fluorinated m-HfO2(-111) at a coverage of 18.3 F atoms nm⁻², surface F atom (bonded to 2 Hf; 1.4 Å below the adsorbate-free surface's top heavy atom) beside intact adsorbed Hf(NEtMe)4, coverage = 0.76/nm2 | r²SCAN ΔSCF on r²SCAN+rVV10 geometries (remark: its lab check passed, but had no case like this; the surface is metastable, as it has a lower form; a bond of the surface opens) | F 1s BE (vs. E_vac of the adsorbate-free surface, one-point calibration to experiment) 692.96 eV
hexagonal lanthana, vanadium replacing lanthanum, total spin moment of 2 μB in the 0 charge state and 3 μB in the -1 charge state | HISS (remark: one vibration describes it poorly; the host also self-traps holes; such barriers missed their lab check, and real ones can be far lower) | classical barrier for hole capture at charge state -1 (configuration-coordinate diagram) 2.19 eV
cubic Y2O3 (Ia-3), Al on Y's site next to Ca on Y's site, charge 0, spin 1/2, on the Y site with 6 O at a mean 2.28 Å and the Y site with 6 O at a mean 2.28 Å, about C1 symmetry, nucleus: O with 1 Al at 1.88 Å and 3 Y at 2.40 to 2.59 Å, 2.72 Å from the atom with the most spin | r²SCAN on HSE06 geometries (remark: a lower, rearranged state exists) | ¹⁷O quadrupole coupling constant -2.28 MHz | Voronoi spin population of the atom 0.127 electrons
the reaction O2* → 2 O* on Rh(211) precovered with 1.7 (MeCp) per nm², 1.78 nm² cell | optB88-vdW//rev-vdW-DF2 (remark: not checked against measurements; the layer rearranges into a lower form than its reference; it may split as it lands; the layer has a lower arrangement that the search missed) | reaction energy with each species adsorbed separately -2.32 eV
interstitially incorporated Ir in amorphous Si2N2O, charge state -1, ground-state site in each structural model, averaged over models | r²SCAN (remark: a learned potential made the glass; the guest binds to a flaw of the glass in some cells) | atoms-in-molecules (AIM) charge on Ir -0.83 e | net spin moment 0.0 Bohr magnetons
bixbyite indium(III) oxide, zirconium replacing indium adjacent to the oxygen self-interstitial, charge 0, spin 1/2, on the In site with 6 O at a mean 2.19 Å, about C1 symmetry, nucleus: In with 6 O at 2.12 to 2.27 Å, 2.59 Å from the atom with the most spin | DD-PBE0 on HSE06 geometries (remark: this charge is never the stable one; the isotropic part lacks core polarization) | Fermi contact hyperfine parameter a of ¹¹⁵In -80.8 MHz | axial hyperfine parameter b for indium-115 (with A∥ = a + 2b) 2.65 MHz
monoclinic zirconium dioxide (#14), chlorine replacing oxygen adjacent to a vacancy on the oxygen sublattice, charge +2, spin 1/2, on the O site with 3 Zr at a mean 2.09 Å and the O site with 3 Zr at a mean 2.09 Å, about C1 symmetry, nucleus: Zr with 5 O at 2.02 to 2.14 Å and 1 Cl at 2.43 Å, 3.61 Å from the atom with the most spin | DD-PBE0 on HSE06 geometries (remark: hardly checked against measurements for such a metal; much of the isotropic part may be the PAW potential's error; the isotropic part is numerically unsure by about 3 MHz; the orbital term is left out, and may be large; the isotropic part lacks core polarization) | ⁹¹Zr Fermi contact term A_iso -3.35 MHz
the reaction cyclo[CCCH2CH2CCH(O)CH2CH2]* + O* → cyclo[CCCH2CH2CH(O)CCH2CH]* + OH* on Ir(100) | RPBE//rev-vdW-DF2 | activation barrier from reactants adsorbed at infinite separation 1.78 eV
bare NiSi(010), in the setting Pnma, whose b is the shortest axis, O atom (bonded to C; O-C 1.14 Å; one of 3 alike) of intact adsorbed dicobalt hexacarbonyl tert-butylacetylene, coverage 0.44 per nm² | PBEsol ΔSCF on r²SCAN+rVV10 geometries (remark: not checked against measurements; the thin slab distorts; the surface is metastable, as it has a lower form; partly dissociated, with a bond stretched by over 18%; a bond of the surface opens; a charge-transfer final state, so the main line may lie higher) | ΔE_B(O 1s) + Φ(adsorbate-free surface), relative to gaseous Co2(CO)6(HC≡CtBu), O bonded to C -2.02 eV
uncovered (0001) face of ruthenium, band of the Si-F stretch of F bonded to Si (mixed with the Si-F stretch of F bonded to Ru and Si; the lower in wavenumber of 2 such; one mode per cell) at the reacting site before the step F* + SiF3* → SiF4 (earlier: SiF4 dissociates at its bond to F), in-plane cell area of 1.0 nm² | r²SCAN+rVV10 (remark: such values missed their lab check in r2SCAN+rVV10) | harmonic frequency 762 cm^-1
β-Si3N4(0001) with 6.0 F and 6.0 NH per nm², band of the antisymmetric Si-N stretch of NH bonded to two Si (mixed with the bend of NH bonded to two Si; Si-F stretch of F bonded to Si; 9 modes per cell), in-plane cell area of 1.5 nm² | GGA-PBEsol (remark: such values missed their lab check in r2SCAN+rVV10) | intensity-weighted mean harmonic frequency 940 cm^-1
alpha-Al2O3 (R-3c), Ca on Al's site next to Hf on Al's site, charge -1, spin 1/2, about C3 symmetry, nucleus: Ca with 6 O at 2.09 to 2.29 Å, part of the defect, 2.83 Å from the atom with the most spin | HSE06 (remark: the isotropic part lacks core polarization) | smallest-magnitude principal value of the ⁴³Ca hyperfine tensor -3.38 MHz | middle principal ⁴³Ca hyperfine interaction constant by absolute value -3.38 MHz | largest principal ⁴³Ca hyperfine interaction constant by absolute value -5.49 MHz
rutile germania (#136), copper replacing germanium, charge 0, spin 3/2, about Cs symmetry, nucleus: O with 3 Ge at 1.87 to 1.93 Å, 4.44 Å from the atom with the most spin, mean of 2 alike | HSE06 | ¹⁷O HFC principal value A_ii (lowest in magnitude) 0.72 MHz | ¹⁷O A-tensor eigenvalue of intermediate magnitude 0.83 MHz | ¹⁷O principal hyperfine coupling constant (largest in magnitude) -4.57 MHz | core correction A_1c to the ¹⁷O Fermi-contact hyperfine coupling 1.30 MHz
the gas-phase ligand exchange NiCl2 + Al(N(CH3)2)3 → Ni(N(CH3)2)Cl + Al(N(CH3)2)2Cl | collision theory for hard spheres 5 Å across (remark: not checked against measurements; no saddle was found, and the real rate may be far lower; the pair may be trapped as a complex) | log10 of an upper limit on the rate constant (cm³ molecule⁻¹ s⁻¹) at 100 °C in the high-pressure limit -9.6 | log10 of an upper limit on the rate constant (cm³ molecule⁻¹ s⁻¹) at 200 °C in the high-pressure limit -9.5 | log10 of an upper limit on the rate constant (cm³ molecule⁻¹ s⁻¹) at 300 °C in the high-pressure limit -9.5 | log10 of an upper limit on the rate constant (cm³ molecule⁻¹ s⁻¹) at 400 °C in the high-pressure limit -9.5
polar orthorhombic (Pca21) Hf0.5Zr0.5O2 with Y on 6.25% of the cation sites and P on 6.25% of the cation sites, stress-free, one quasi-random Hf14Zr14Y2P2O64 cell | r²SCAN+rVV10 | mass density 7.694 g cm⁻³ | effective frequency of the polar lattice vibrations 298 cm^-1
copper (#225), ordered alloy with gallium at a site fraction x = 1/16 on the copper sublattice, neutral Cu15Ga cell of space group Im-3m, uniaxial tension along [110], other stress components relaxed | RPBE | tensile Cauchy stress σ at a strain of 10% 3.70 GPa